DFT results

When the 121Sb Mössbauer spectrum of YScPd2Sb2 (Pm, monoclinic) is calculated with r2SCAN, the ⟨δ⟩ relative to InSb is 1.89 mm/s.
We ran r2SCAN on the 121Sb Mössbauer spectrum of TaNbRu2Sb2 (Pm, monoclinic) and found that its ⟨δ⟩ relative to InSb is 2.95 mm/s.
We ran r2SCAN on the 121Sb Mössbauer spectrum of CsKSb2O4 (C2) and found that its ⟨δ⟩ relative to InSb is -0.86 mm/s.
We ran r2SCAN on the 121Sb Mössbauer spectrum of Sr2Cu4GeSb3 (P-4m2) and found that its ⟨δ⟩ relative to InSb is 1.24 mm/s.
When the 121Sb Mössbauer spectrum of BaSb2Cl12 (P1, triclinic) is calculated with r²SCAN+rVV10, the ⟨δ⟩ relative to InSb is 4.50 mm/s.
When the 121Sb Mössbauer spectrum of La2MgPd3Sb4 (P-4m2) is calculated with r2SCAN, the ⟨δ⟩ relative to InSb is 0.66 mm/s.
We ran r²SCAN+rVV10 on the 121Sb Mössbauer spectrum of Ca3PdSb3 (C2/m, monoclinic) and found that its ⟨δ⟩ relative to InSb is 0.65 mm/s.
When the 121Sb Mössbauer spectrum of Sb3SeS3 (P-1) is calculated with r²SCAN+rVV10, the ⟨δ⟩ relative to InSb is -5.07 mm/s.